Computed values

- TiLa<sub>2</sub>CaO<sub>6</sub> (space group R-3, No. 148), in the unit cell of CaLa<sub>2</sub>ZrO<sub>6</sub>: DFT (LDA) calculated electronic band gap 2.96 eV
- Bi<sub>2</sub>ScS<sub>4</sub> (space group R-3m, No. 166): rVV10 calculated electronic band gap 0.00 eV
- Al<sub>4</sub>Ga<sub>4</sub>N<sub>5</sub>As<sub>3</sub> (space group P3m1, No. 156): DFT-r2SCAN density 4.734 g/cm3, avg. NN distance r<sub>NN</sub> 2.125 Å, cell length a 3.148 Å, c-axis length 27.85 Å, average N-site bond length (4 nearest neighbors) 1.927 Å
- Pb6Cd2TeSSe6 (space group I4mm): DFT-r2SCAN ΔE<sub>f</sub> -0.60 eV per atom
- PuPt2Si2 (space group P4/nmm): PBEsol+SOC (remark: not the ground state) total magnetic moment per atom 0.95 Bohr magnetons per atom
- ScSiIO6 (space group P312): WC ΔE<sub>f</sub> -1.73 eV per atom
- NaSc2SbO6 (space group R3): SevenNet-0 (machine-learned potential) average volume per atom 12.5 A^3/atom
- Na4Co7O16 (space group P21): PET-OMat-S (machine-learned potential) (remark: without LO-TO splitting) top zone-centre optical mode 661 cm^-1
- Y4N3 (space group R-3m), at 8 GPa: DFT-r2SCAN calculated electronic band gap 0.00 eV
- InGa<sub>2</sub>Ag<sub>3</sub>SeS<sub>5</sub> (space group P1, No. 1): DFT-PBEsol average volume per atom 22.4 A^3/atom
- zinc-blende Si<sub>0.5</sub>Sn<sub>0.5</sub>, (111) biaxial strain, ε = +0.75%: GFN1-xTB (tight binding) strain energy E<sub>s</sub> 0.971 meV per atom, mean in-plane normal stress in the tension-positive convention 0.790 GPa
- CdZn2SeTe2 (space group P3m1): DFT-PBEsol min. optical phonon freq. at Γ (imag. as negative) 31.27 cm^-1